Computed values

Task: estimate the r2SCAN+rVV10 result for the SiBCP(11-20) surface (space group R3m).
Answer: surface energy σ 2.5 J/m2